Q: What does PBE give for HfTa3C4 (space group Pm-3m)?
A: The volume is 11.5 Å³/atom.